| Formula | Case | Theory | Remark | Result |
|---|---|---|---|---|
| single oxygen vacancy near the interface between (100)-oriented orthorhombic Hf$_{0.5}$Zr$_{0.5}$O$_2$ and the amorphous Al$_2$O$_3$ beneath it | 4.2 Å into the amorphous Al2O3 from interface 1, at a site bonded to 3 Al | r²SCAN | one site in one model; a metastable level in HSE06; the same calculation in HSE06 missed its lab check | E$_t$ − E$_V$ (+1/0, o-Hf$_{0.5}$Zr$_{0.5}$O$_2$) 2.94 eV |
| complex of one oxygen vacancy and 2 hydrogen atoms near the interface of orthorhombic-phase Hf$_{0.5}$Zr$_{0.5}$O$_2$(100) on amorphous SiO$_2$ | 3.0 Å into the orthorhombic Hf0.5Zr0.5O2 from interface 1 | HISS | one site in one model; a metastable level in HSE06; the passivant doesn't stay bonded at the defect; its depth differs with its charge; the same calculation in HSE06 missed its lab check | E$_t$ − E$_V$ (+3/+2, o-Hf$_{0.5}$Zr$_{0.5}$O$_2$) 2.78 eV |